Simulation summary

At the r2SCAN+rVV10 level, a free-standing (011) slab of polar orthorhombic (Pca21) ZrO2 with 8 cation layers (polar axis c, with 1 × (3 O replaced by 2 N) on each face per 38 Å² cell) (remark: not checked against measurements; includes the effect of the field from its faces' net charge; it may have no barrier to the lower form; rough, as the bare film leaves this phase; only metastable) shows a ΔE per 3 O → 2 N substitution (vs. bare film, NH3 in, H2O out, negative if favorable) of 5.220 eV.

At the r2SCAN+rVV10 level, Hf0.5Zr0.5O2:Be (Pca2₁, 6.25% cation-site substitution, 3.12% of O sites vacant for charge balance) (stress-free, one quasi-random Hf15Zr15Be2O62 cell) (remark: not checked against measurements) shows a Hill bulk modulus, B_H of 205 GPa and an arithmetic mean of the Voigt and Reuss shear moduli of 93 GPa.